{"compound": "gas-phase conversion of TiBr₃I to TiBr₂I₂ via protonolysis by HI with release of HBr", "method": "ωB97X-D3(BJ)", "ΔS‡ (298 K, 1 bar, singlet path, vs. separated reactants) [J/(mol K)]": -135.6, "ZPE contribution to ΔH‡ relative to the separated reactants on the singlet surface [kJ/mol]": -3.7}
{"compound": "gas-phase reaction CuCl + GeH₃ → Cu + GeH₃Cl", "method": "ωB97X-D3(BJ)", "ΔS‡(298 K, 1 bar) relative to separated reactants on the doublet surface [J/(mol K)]": -132.6, "ΔE_ZPE (doublet TS minus separated reactants) [kJ/mol]": 6.9}
{"compound": "the gas-phase silylation InF3 + Si2Cl6 → In(SiCl3)F2 + SiCl3F", "method": "ωB97X-D3(BJ)", "ΔS‡ (298 K, 1 bar, singlet path, vs. separated reactants) [J/(mol K)]": -158.3, "ZPE contribution to ΔH‡ relative to the separated reactants on the singlet surface [kJ/mol]": 0.2}
{"compound": "gas-phase ligand exchange Rh(hfac)(CO)2 + SiH2Cl2 → RhH(CO)2 + SiHCl2OC(CF3)(CHC(CF3)(O))", "system": "hfac: hexafluoroacetylacetonate", "method": "ωB97X-D3(BJ)", "ΔS‡ (298 K, 1 bar, singlet path, vs. separated reactants) [J/(mol K)]": -183.9, "ZPE contribution to ΔH‡ relative to the separated reactants on the singlet surface [kJ/mol]": 3.3}
{"compound": "gas-phase ligand exchange between RuOF₄ and TiCl₄ to form RuOClF₃ and TiCl₃F", "method": "ωB97X-D3(BJ)", "ΔS‡ (298 K, 1 bar, singlet path, vs. separated reactants) [J/(mol K)]": -160.7, "ZPE contribution to ΔH‡ relative to the separated reactants on the singlet surface [kJ/mol]": 1.4}
{"compound": "gas-phase conversion of Ta(CH₃)(NH₂)₂Cl₂ to Ta(NH₂)₃Cl₂ via protonolysis by NH₃ with release of CH₄", "method": "ωB97X-D3(BJ)", "ΔS‡ (298 K, 1 bar, singlet path, vs. separated reactants) [J/(mol K)]": -176.1, "ZPE contribution to ΔH‡ relative to the separated reactants on the singlet surface [kJ/mol]": 2.1}
{"compound": "gas-phase reaction MoO2Br2 + Si(OH)3(Si(OH)3) → MoO2(Si(OH)3)Br + SiBr(OH)3", "system": "second reactant: a molecular model of an oxygen vacancy, which is an Si-Si bond; surface modeled: silica", "method": "ωB97X-D3(BJ) (ωB97X-V for some structures)", "remark": "another of the model's groups binds in the highest saddle, which may lie too low", "ΔS‡ (298 K, 1 bar, singlet path, vs. separated reactants) [J/(mol K)]": -223.4, "ZPE contribution to ΔH‡ relative to the separated reactants on the singlet surface [kJ/mol]": 7.1}
{"compound": "the gas-phase protolysis SiH(CH3)3 + HBr → SiHBr(CH3)2 + CH4", "method": "ωB97X-D3(BJ)", "ΔS‡ (298 K, 1 bar, singlet path, vs. separated reactants) [J/(mol K)]": -138.5, "ZPE contribution to ΔH‡ relative to the separated reactants on the singlet surface [kJ/mol]": 8.5}
{"compound": "gas-phase conversion of Ga(CH₃O)(CH₃)₂ to Ga(CH₃O)₂(CH₃) via protonolysis by CH₃OH with release of CH₄", "method": "ωB97X-D3(BJ)", "ΔS‡ (298 K, 1 bar, singlet path, vs. separated reactants) [J/(mol K)]": -169.0, "ZPE contribution to ΔH‡ relative to the separated reactants on the singlet surface [kJ/mol]": -5.6}
{"compound": "gas-phase oxidative addition WCp2 + Cl2 → WCp2Cl2", "method": "ωB97X-D3(BJ)", "ΔS‡(298 K, 1 bar) from separated reactants on the triplet surface [J/(mol K)]": -116.4, "ΔE_ZPE (triplet TS minus separated reactants) [kJ/mol]": 1.3}
{"compound": "gas-phase reaction of the precursor Ir(hfac)(CO)₂ with the co-reactant CH₃CH₂I, giving Ir(C₂H₅)(hfac)I(CO)₂ by oxidative addition", "system": "hfac: hexafluoroacetylacetonate", "method": "ωB97X-D3(BJ)", "ΔS‡ (298 K, 1 bar, singlet path, vs. separated reactants) [J/(mol K)]": -168.0, "ZPE contribution to ΔH‡ relative to the separated reactants on the singlet surface [kJ/mol]": -5.3}
{"compound": "oxidative addition reaction Pt(CH₃)₂ + HF → PtH(CH₃)₂F in the gas phase", "method": "ωB97X-D3(BJ)", "ΔS‡ (298 K, 1 bar, singlet path, vs. separated reactants) [J/(mol K)]": -133.3, "ZPE contribution to ΔH‡ relative to the separated reactants on the singlet surface [kJ/mol]": 0.4}